r2SCAN+SOC gives ScAgSe₂ (P2₁2₁2₁) a valence spin splitting of 0.00 meV, a valence spin splitting coefficient α of 0.09 eV Å and a conduction spin splitting of 0.00 meV.
r2SCAN+U+rVV10 gives MnH₁₀C₈O₁₂ (P1̄) a Curie Weiss temperature of -0.75 K.
DFT (r2SCAN) gives Al₁₆Co₃La₄ (P4/mmm) a shear modulus of 65.5 GPa, a Young's modulus of 157 GPa, a Poisson ratio of 0.20, a density of 4.44 g/cm³, a hydrostatic bulk modulus of 85.5 GPa and a universal anisotropy index of 0.07.
DFT (r2SCAN) predicts that LaYCr2C3 (Cm) has a plasma frequency of 1.75 eV, a rms Fermi velocity of 1.87 ×10⁵ m/s, a resistivity times mean free path of 32.6 ×10⁻¹⁶ Ω m², a lowest plasma frequency of 1.26 eV, a highest plasma frequency of 2.34 eV and a resistivity times mean free path along best axis of 18.6 ×10⁻¹⁶ Ω m².
r2SCAN+rVV10 predicts that CuCs₅O₂Se (P4/mmm) has an electron mass (in the ab plane) of 0.99 m_e and an electron mass (along c) of 0.49 m_e.
DFT (r2SCAN) predicts that CoLa₂Ca₂ (P4/mmm) has a mean Bader charge (Ca) of 0.76 e, a mean Bader charge (La) of 0.26 e and a mean Bader charge (Co) of -2.06 e.
DFT (r2SCAN) gives AlPt₂Y (P6₃/mmc) a volume of 18.6 Å³/atom.
DFT (r2SCAN) predicts that CuRu₃Ca₂Ge₄ (P4̄m2) has a states at the Fermi level of 0.56 per eV per atom.
DFT (r2SCAN) gives InAu₅Sc₆ (Immm) an electrons per atom (filled shells, In 5p) of 2.9 and a band centre from the Fermi level (filled shells, In 5p) of -2.62 eV.
r2SCAN+SOC predicts that C₈H₁₆ (P2₁/c) has a valence spin splitting of 0.00 meV, a valence spin splitting coefficient α of 0.00 eV Å, a conduction spin splitting of 0.00 meV and a conduction spin splitting coefficient α of 0.00 eV Å.
DFT (r2SCAN) predicts that SnCu₄Hf (F4̄3m) has a mean Bader basin volume (Hf) of 14.7 Å³, a mean Bader basin volume (Cu) of 13.2 Å³ and a mean Bader basin volume (Sn) of 20.2 Å³.
r2SCAN+rVV10 predicts that C₃₂H₃₆Br₂N₄ (P1̄) has a field gradient Vzz (Br) of 74.8 ×10²¹ V/m², a field gradient's asymmetry (Br) of 0.08, a quadrupole coupling size (Br) of 558 MHz and a highest NQR line (Br) of 279 MHz.